DFT results

Task: estimate the RPBE//rev-vdW-DF2 result for the reaction HfNI* + H* → HfN* + HI* on Hf/N-terminated HfN(100) (remark: freeing the products takes more than this barrier; the path's real top is probably higher; only an estimate, as no saddle converged; a reactant or product has no intact minimum).
Answer: ΔE‡ from the separately adsorbed reactants 2.72 eV

Task: estimate the optB88-vdW//rev-vdW-DF2 result for (chd)Ir* + O* -> (cyclo[CH2CHCHCHCHCH])Ir* + OH* on iridium(100) (chd: 1,3-cyclohexadiene) (remark: the same calculation in rev-vdW-DF2 missed its lab check).
Answer: ΔE‡ from the separately adsorbed reactants 0.87 eV

Task: estimate the RPBE//rev-vdW-DF2 result for the elementary step MoF6(ads) + SiI3(ads) → MoF5(ads) + SiFI3(ads) on Mo/Si-terminated tetragonal MoSi2(110) (remark: the path may rise further; only an estimate, as no saddle converged).
Answer: ΔE‡ from the separately adsorbed reactants 0.85 eV

Q: What does RPBE//rev-vdW-DF2 give for *CH3C(O)2CHC(CH2)O + *O → *CH3C(O)2CHC(CH)O + *OH on Rh(100)?
A: The ΔE‡ from the separately adsorbed reactants is 1.38 eV.

Task: estimate the optB88-vdW//rev-vdW-DF2 result for the step MoCl5* + Al* → MoCl4* + AlCl* on Mo(110) with a preadsorbed Al coverage of 14.3 nm⁻² (1.12 nm² cell) (remark: the same calculation in rev-vdW-DF2 missed its lab check on clean surfaces' barriers; it may split as it lands; a lower path, on which other bonds change too, may exist).
Answer: ΔE‡ from the separately adsorbed reactants 0.72 eV

Q: What does optB88-vdW//rev-vdW-DF2 give for the reaction Ru(cymene)(chd)* + O* → Ru(cyclo[C(CH(CH2)(CH3))CHCHC(CH3)CHCH])(chd)* + OH* on Ru(10-15) precovered with 5.9 O per nm² (1.69 nm² cell, chd: 1,3-cyclohexadiene, cymene: p-cymene) (remark: the same calculation in rev-vdW-DF2 missed its lab check on clean surfaces' barriers; the layer rearranges into a higher form than its reference, and a lower one may exist; an adsorbate's ring lies on the surface, and has nearly left its metal; an adsorbed state may be short-lived; it may split as it lands; the barrier may be far too high, as the path may not begin at the reactant's lowest pose; the search may have missed a lower arrangement of the layer)?
A: The ΔE‡ from the separately adsorbed reactants is 1.72 eV.

Task: estimate the optB88-vdW//rev-vdW-DF2 result for the CoCl2* + H* → CoCl* + HCl* reaction on Al/Co-terminated CoAl(110) predosed to 6.6 H per nm² (0.91 nm² cell) (remark: the same calculation in rev-vdW-DF2 missed its lab check on clean surfaces' barriers; only an estimate, as no saddle converged).
Answer: ΔE‡ from the separately adsorbed reactants 1.26 eV, reverse barrier height, Eb,rev, from products at infinite separation on the surface 0.15 eV and ΔETS relative to the clean surface (gas-phase reference for both) -0.39 eV

Q: What does optB88-vdW//rev-vdW-DF2 give for the reaction Co(tmeda)(C2H5)Cl* + H* → Co(tmeda)Cl* + C2H6* on Co(0001) (tmeda: tetramethylethylenediamine) (remark: the same calculation in rev-vdW-DF2 missed its lab check; the barrier may be far too high, as the path may not begin at the reactant's lowest pose; further bonds break past the saddle)?
A: The ΔE‡ from the separately adsorbed reactants is 1.10 eV.

Q: What does RPBE//rev-vdW-DF2 give for *CHCHCHCHCHCH + *O → *CHCHCHCHCCH + *OH on W(110)?
A: The ΔE‡ from the separately adsorbed reactants is 1.68 eV.

Q: What does rev-vdW-DF2 give for the reaction Ni(CH3CH(CH2)CH3)Cl* + H* → NiCl* + CH3CH(CH3)CH3* on Al-terminated NiAl(100) (remark: this method missed its lab check)?
A: The ΔE‡ from the separately adsorbed reactants is 0.99 eV.

Q: What does r2SCAN+rVV10//rev-vdW-DF2 give for the surface step AlH(CH3)2* + CuCl* → AlH(CH3)2Cl* + Cu* on the Al/Cu-terminated (101) surface of θ-CuAl2 (remark: the same calculation in rev-vdW-DF2 missed its lab check; further bonds break past the saddle)?
A: The ΔE‡ from the separately adsorbed reactants is 0.26 eV.

Task: estimate the r2SCAN+rVV10//rev-vdW-DF2 result for the reaction Ni(dmap)2* + H* → Ni(dmap)* + Hdmap* on Ni/Si-terminated NiSi(111) (Hdmap: 1-dimethylamino-2-propanol, dmap: 1-dimethylamino-2-propoxide) (remark: the same calculation in rev-vdW-DF2 missed its lab check; the saddle is only one stage's, and another may be higher; the barrier may be far too high, as the path may not begin at the reactant's lowest pose; DFT didn't follow the whole path).
Answer: ΔE‡ from the separately adsorbed reactants 3.52 eV

Task: estimate the optB88-vdW//rev-vdW-DF2 result for the reaction Pt(CH3)3(Cp)* + O* → Pt(CH2)(CH3)2(Cp)* + OH* on Pt(111) (remark: the same calculation in rev-vdW-DF2 missed its lab check).
Answer: ΔE‡ from the separately adsorbed reactants 1.22 eV